Computed values

According to DD-PBE0 on HSE06 geometries, Fe on C's site in C in Fd-3m (charge +1, spin 1/2, about D2d symmetry, nucleus: C with 4 C at 1.51 to 1.55 Å, 2.54 Å from the atom with the most spin, mean of 4 alike) has an isotropic ¹³C hyperfine coupling a of 19.2 MHz, an axial ¹³C hyperfine coupling b (A∥ = a + 2b) of 2.74 MHz and a net spin on the atom (in its Voronoi cell) of 0.015 electrons.
According to PBEsol on HSE06 geometries, silicon-site gold (Au_Si) in 3C-silicon carbide (3C polytype, charge +2, spin 1/2, about C3v symmetry, nucleus: C with 4 Si at 1.87 to 1.89 Å, 2.93 Å from the atom with the most spin, mean of 3 alike) has an isotropic ¹³C hyperfine coupling a of 9.01 MHz, an axial ¹³C hyperfine coupling b (A∥ = a + 2b) of 4.08 MHz and a net spin on the atom (in its Voronoi cell) of 0.037 electrons.